Formula & Space group & Theory & Remark & E$_f$ [eV per atom] \\
\hline
Cu$_2$InLuNi$_2$ & P-4m2 & mBEEF & doubtful: it includes the strain energy of another functional's geometry & -0.36 \\